silver mercury aluminum sulfide (AgHg2AlS4) (space group #121), Hg antisite on the Ag site, defect formation energy minimized over growth conditions | r²SCAN with HSE06 band edges | formation energy in the +1 charge state with the Fermi level at the valence band maximum -1.13 eV | formation energy in the 0 charge state with the Fermi level at the valence band maximum 0.43 eV
CuNbS3 (space group Pnma), W on Nb's site, in the growth that favours it most | r²SCAN with HSE06 band edges (remark: further charges may be stable) | formation energy in the +1 charge state with the Fermi level at the valence band maximum 0.09 eV | formation energy in the -1 charge state with the Fermi level at the valence band maximum 1.86 eV
half-Heusler NbRuSb (space group #216), N dopant on a Sb site, defect formation energy minimized over growth conditions | r²SCAN with HSE06 band edges | formation energy in the +1 charge state with the Fermi level at the valence band maximum 6.46 eV | formation energy in the 0 charge state with the Fermi level at the valence band maximum 6.35 eV | formation energy in the -1 charge state with the Fermi level at the valence band maximum 7.07 eV
Mg2Cd2TeSe3 (space group #5), Cd antisite on the Mg site, defect formation energy minimized over growth conditions | r²SCAN+rVV10 with HSE06 band edges (remark: Its formation energy is below zero at every Fermi level, so either the crystal takes up this defect in bulk, or a competing phase that would limit it isn't listed) | formation energy in the 0 charge state with the Fermi level at the valence band maximum -0.12 eV